crystal  space group  functional  elastic shear modulus [GPa]  Young modulus [GPa]  experimental value
CaFe₂O₁₂Si₄  C2  r2SCAN+U  68  172  -
NiSiTa  Pnma  r2SCAN+rVV10  110  287  -
As₂SSe₆  C2/m  r2SCAN+D4  18  47  -
MoSi2-type FeAl2  I4/mmm  r2SCAN meta-GGA  120  274  -
Co₂Dy₂In  Cmmm  r2SCAN meta-GGA  40  102  -
HfRu₂Sc  Fm-3m  r2SCAN+rVV10  91  236  -
Bi16ZnNi7O48  C2/m  r2SCAN+U  65  171  -
Se₃Sn₂  P-3m1  r2SCAN+rVV10  17  45  -
DyFe2Al  P-3m1  r2SCAN meta-GGA  58  145  -
As₄Se₄  P2₁/c  r2SCAN meta-GGA  5  12  As4Se4 (amorphous): Young's modulus 12.96 GPa
AsNd₅S₄  I4/mmm  r2SCAN meta-GGA  44  114  -
B₁₂Mg  Fm-3m  r2SCAN+rVV10  178  416  -
BiNaO₂  C2/c  r2SCAN meta-GGA  25  63  -
N₆UY₅  C2/m  DFT (PBEsol)  121  296  -
CRh₂Y₆  P2₁/c  r2SCAN meta-GGA  27  70  -
Ir₂Si₃  P6₃/mmc  r2SCAN meta-GGA  63  171  -
Ca2Ta2O7  Fd-3m  r2SCAN+rVV10  109  268  -
SbSc₂Te  P6₃/mmc  r2SCAN meta-GGA  41  104  -
half-Heusler BiDyPd  -  r2SCAN meta-GGA  43  111  -
trigonal GeSb₂Te₄  -  r2SCAN+rVV10  24  59  -
NbTc₂Zr  Fm-3m  r2SCAN meta-GGA  91  239  -
FTl  Pbcm  r2SCAN+rVV10  9  25  -
SbSi2Te4  C2/m  r2SCAN+rVV10  20  52  -
AgSeY₂  Cmcm  r2SCAN meta-GGA  33  86  -
Cu2HgSiTe2Se2  C2  r2SCAN+rVV10  24  64  -
MgO₄Ru  Cmcm  r2SCAN meta-GGA  35  87  -
NaCN₂H  Pbcm  r2SCAN meta-GGA  16  42  -
Ga₂S₂Te  I4₁md  r2SCAN meta-GGA  22  54  -
tau-B₆Ni₂₁Sn₂  -  r2SCAN meta-GGA  87  233  -
RhTaO4  I41md  r2SCAN meta-GGA  94  250  -
Bi₂SbTe₃  P-3m1  r2SCAN+rVV10  20  50  -
O₃Sr₂Y  Immm  r2SCAN meta-GGA  71  176  -